DFT results

crystal, system, method, remark, activation barrier (from the adsorbed state) [eV], transition-state energy (relative to the separated reactants) [eV]
clean (111) surface of copper, "reaction SiMe2(nOct)(NMe2) → SiMe2(nOct)* + NMe2* (SiMe2(nOct)(NMe2) = (dimethylamino)dimethyl(octyl)silane), supercell area of 1.48 nm²", r2SCAN+rVV10, this method missed its lab check on barriers; crowded by its periodic images, 1.87, 0.05